Simulation summary

crystal & system & theory & remark & mean length of the stretching bonds [Å] & Cartesian force constant between the bond's two atoms (along the bond) [eV/Å²] & share of the named motion in the band [%] \\
\hline
α-cristobalite SiO2(101) with 4.9 single silanols per nm² & band of the antisymmetric N-C stretch of CH3 bonded to N (3 modes per cell) at the reacting site after the step Zn-O-H* + Hf(NMe2)4 → Zn-O-Hf(NMe2)3* + HNMe2 (earlier: ZnMe2 binds at O-H and loses Me as CH4, then H2O replaces the grafted group's Me with OH, releasing CH4), 1.6 nm² cell & r2SCAN+rVV10 & the product may have lower forms & 1.455 & 20.1 & 78 \\